We ran HISS on an extra hydrogen atom in an interstitial position near the boundary between Al2O3 (amorphous) and In2O3(001) (bixbyite) (on the a-Al2O3 side, 1.2 Å from interface 1, bonds: 1 O at charge +1, 2 In at charge -1) (remark: one site in one model; one charge is only metastable; its depth differs with its charge; the same calculation in HSE06 missed its lab check) and found that its transition level above valence band of bixbyite In2O3 (+1/-1) is 4.41 eV.